DFT results

rock-salt InAs, Si_As, 6.25% Si
functional: r2SCAN meta-GGA
density of states within about 0.4 eV of the Fermi level: 0.520 states/eV per atom

Ba5LaO6 in C2/m, monoclinic, neutral V_Ba (site 2 of 3), 36-atom cell
functional: DFT (PBEsol)
density of states within about 0.4 eV of the Fermi level: 0.121 states/eV per atom

Ba2SrIn in P4/mmm, tetragonal
functional: BEEF-vdW
density of states within about 0.4 eV of the Fermi level: 1.132 states/eV per atom

NbNiGe in I4/mmm, tetragonal, Sb_Ge, 1 in 10
functional: HSE03
density of states within about 0.4 eV of the Fermi level: 0.513 states/eV per atom

La2Cu4Ga3Sn in C222, Zn substituting for Ga (5-fold site), 1 in 9
functional: DFT (PBEsol)
density of states within about 0.4 eV of the Fermi level: 0.554 states/eV per atom

Y2ScGa2 in P4/mbm, tetragonal, neutral V_Sc, 30-atom cell
functional: HSE06 hybrid DFT
density of states within about 0.4 eV of the Fermi level: 0.626 states/eV per atom

MgCuO2 in Cmme, orthorhombic, neutral V_O (6-fold site), 32-atom cell
functional: r2SCAN meta-GGA
density of states within about 0.4 eV of the Fermi level: 0.263 states/eV per atom

RhPt2Zn4 in I4/mmm, tetragonal, neutral Pt_i, 28-atom cell
functional: HSE06 hybrid DFT
density of states within about 0.4 eV of the Fermi level: 0.208 states/eV per atom

Ta2VMoC2 in P3m1, trigonal, neutral vanadium-on-Mo antisite defect, 24-atom cell
functional: DFT (PBEsol)
density of states within about 0.4 eV of the Fermi level: 0.428 states/eV per atom

AuAg7 in Fm-3m
functional: r2SCAN meta-GGA
density of states within about 0.4 eV of the Fermi level: 0.258 states/eV per atom

TaSnS3Se in P3m1, P substituting for S (site 2 of 3), 1 in 12
functional: HISS
density of states within about 0.4 eV of the Fermi level: 0.302 states/eV per atom

Sr2IrPt3Ga4 in P-4m2, tetragonal
functional: DFT (PBEsol)
remark: doubtful: it relaxed to a cell whose proportions differ from the given one's by over 8%
density of states within about 0.4 eV of the Fermi level: 0.424 states/eV per atom

Ca2PdIn8 in P4/mmm, tetragonal, Ti_Ca, 25% Ti
functional: r2SCAN meta-GGA
density of states within about 0.4 eV of the Fermi level: 0.402 states/eV per atom

Ta4Ga2N in Pbam, neutral Ga vacancy, 28-atom cell
functional: HISS
density of states within about 0.4 eV of the Fermi level: 0.298 states/eV per atom

Fe8Al3 in R-3m
functional: PBEsol+SOC
density of states within about 0.4 eV of the Fermi level: 0.834 states/eV per atom
largest spin moment on one atom: 2.307 μB
largest orbital moment on one atom, in size: 0.063 μB

Hf2Ir2Co2InGa in P-4m2, neutral Ir-on-Hf antisite (site 1 of 2), 32-atom cell
functional: DFT (PBEsol)
density of states within about 0.4 eV of the Fermi level: 0.515 states/eV per atom
spin polarisation near the Fermi level: 7.86 %
net spin moment of the cell: 8.8 μB
largest spin moment on one atom: 1.101 μB